Computed values

glassy InGaZnO₄, metal atom (of those within 4 Å) whose 1s level changes most at interstitial H (charge +1) by r²SCAN ΔSCF (remark: not checked against measurements; a learned potential made the glass; some sites include a lasting rearrangement of the glass) => site-to-site variation (1σ) in the Ga 2p core-level shift across the 25 sites where the atom in question is Ga 0.23 eV, site-to-site variation (1σ) in the In 3d core-level shift across the 11 sites where the atom in question is In 0.22 eV
clean α-Al₂O₃(0001) surface with an adsorbed Pt_5 cluster, unreacted adsorbed state by GGA-PBEsol (remark: the same calculation in r2SCAN+rVV10 missed its lab check; the flat form isn't level) => energy of the heaped or upright form less the flat-lying form -0.05 eV
bare Ru(0001) surface, reaction HfI4 → HfI3* + I* at a full inhibitor layer of acetylacetone (enol) (bound by Hacac → C5H7O2* + ½ H2; 2.5 per nm²), 1.57 nm² supercell, gas pressure 10 Pa by transition-state theory on r²SCAN+rVV10 (remark: not checked against measurements; from a constrained structure, not a true saddle; the inhibitors move aside, over an unknown barrier; with estimated vibrations) => log₁₀ of the forward reaction rate per surface site (s⁻¹) at 250 °C, back reaction ignored 3.9
substitutional Ni at the Mo site 3.1 Å below the Si-terminated (112) surface of tetragonal MoSi₂ by r²SCAN+rVV10 on rescaled rev-vdW-DF2 geometries (remark: the same calculation in rev-vdW-DF2 missed its lab check on pure metals) => ΔE_subst with ferromagnetic Ni(s) as source and Mo(s) as sink 1.56 eV, seg. energy (ref. like site at depth 5.0 Å, negative favors this site) -0.59 eV
Cu [Fm-3m], interstitial N paired with W substituting for Cu, 108-atom host supercell by RPBE on rescaled r²SCAN geometries (remark: not checked against measurements; only an order of magnitude, with no vibrational entropy) => log₁₀ Keq for the pairing reaction X + Y ⇌ XY at 100 °C (dilute limit, concentrations normalized per host atom) 19.9, log₁₀ Keq for the pairing reaction X + Y ⇌ XY at 400 °C (dilute limit, concentrations normalized per host atom) 11.4
P-doped amorphous SiO2 (PSG) with eight Si atoms for every P atom (simulation cell Si₃₂P₄O₇₄), reaction Si-O + HF → Si-F + H-O of one molecule with one Si-O bond, one bond chosen as representative, 1.62 Å long, coordination 4 O at the attacked Si and 2 Si at the leaving O, angle at that O 148° by PBE0-D3(BJ) on r²SCAN+rVV10 geometries (remark: the same calculation in r2SCAN+rVV10 missed its lab check on reaction energies; the glass is a bond-switching model) => net reaction energy E_rxn (reference: molecule in vacuum and empty glass matrix, negative values favorable) 0.28 eV
isolated system of one neutral lithium atom and one neutral nitrogen atom, unrestricted formalism, lowest electronic state obtained by scalar-relativistic r²SCAN => twice the total spin projection (2S_z) at 0.05 Å 0.00, twice the total spin projection (2S_z) at 0.07 Å 0.00, twice the total spin projection (2S_z) at 0.1 Å 0.00, twice the total spin projection (2S_z) at 0.125 Å 0.00, twice the total spin projection (2S_z) at 0.15 Å 0.00, twice the total spin projection (2S_z) at 0.2 Å 0.00
the gas-phase dissociative ionization e⁻ + IrH2Cl → IrH2⁺ + Cl + 2 e⁻ by ωB97M-V//ωB97X-D3(BJ) (remark: not checked against measurements) => thermodynamic threshold energy at 0 K 12.15 eV